Computed values

r2SCAN+rVV10 run on Br4EuK2 in Pbam finished: hole mass (along c) = 36 m_e
r2SCAN+rVV10 run on BaCuInSe3 in Cmcm finished: hole mass (along a) = 0.68 m_e, hole mass (along c) = 2.4 m_e, hole mass (along b) = 3.4 m_e
DFT-r2SCAN run on As3CsO8 in C2/c finished: hole mass (at 9° from [10−1]) = 2.0 m_e, hole mass (along b) = 4.6 m_e, hole mass (at 2° from [101]) = 5.4 m_e
r2SCAN+U run on CaScMo2O8 in I-4 finished: hole mass (along c) = 27 m_e